DFT results

monoclinic Al$_{3}$Si$_{2}$Y$_{2}$ (space group C2/m, monoclinic) (r2SCAN-relaxed structure, b < c < a) was studied in r2SCAN + Boltzmann transport with a constant relaxation time (remark: this method missed its lab check on Hall coefficients for a constant mean free path), where its ordinary Hall coefficient R$_{0}$ in the weak-field limit at 295 K, averaged over directions (negative for electron-like carriers) equals 4.91 ×10⁻¹⁰ m³/C.
Within r2SCAN + T-matrix and Boltzmann transport, Zn on Ga's site in wurtzite GaN (space group P63mc) (charge -1, no free-carrier scattering, averaged over directions) (remark: this method missed its lab check on dopants that give free carriers; the defect's scattering is probably a little low) is found to have a phonon thermal conductivity at 300 K and a defect density of 1 × 10¹⁷ cm⁻³ of 240 W/mK, a phonon heat conductivity for 1 × 10¹⁸ defects per cubic centimetre at 300 K of 240 W/mK, a lattice thermal conductivity (LTC) with 1 × 10^19 defects/cm^3 at T = 300 K of 232 W/mK, a κ$_{latt}$(300 K) at a defect concentration of 1×10²⁰ cm⁻³ of 188 W/mK and a lattice thermal conductivity (LTC) with 1 × 10^21 defects/cm^3 at T = 300 K of 105 W/mK.